Compound, Space group, Method, Plasmonic quality factor −ε_1/ε_2 at 800 nm, R at 800 nm [%], "T_vis (daylight, 10 nm thick film) [%]", Reflectance contrast between polarisations at 800 nm [points]
Ir6GeP2, Immm, r2SCAN, 3.42, 89, 46, 1